compound	space group	case	functional	remark	result
Cd₃ZnO₄	R32	(101̄4)-oriented surface	r2SCAN+rVV10	-	ionization potential (semilocal DFT) 5.80 eV; χ (semilocal DFT) 5.25 eV
NiVTcO₇	R3̄	(0001)-oriented surface	r2SCAN+U+rVV10	-	ionization potential (semilocal DFT) 8.90 eV; χ (semilocal DFT) 6.50 eV
CaMg5Ni2O8	I4/mmm	(001) surface, atoms: as cut, against: Si	r2SCAN+U+rVV10	from the mean of two faces 0.6 eV apart	ionization potential (semilocal DFT) 4.95 eV; χ (semilocal DFT) 1.34 eV; CBO relative to Si (non-hybrid DFT) 3.23 eV; semilocal valence band offset Ev(Si) − Ev(material) -0.35 eV; limiting carrier injection barrier from silicon without a hybrid functional -0.35 eV
GeSi₇C₈	F4̄3m	(110)-oriented surface	r2SCAN+rVV10	-	ionization potential (semilocal DFT) 6.20 eV; χ (semilocal DFT) 4.46 eV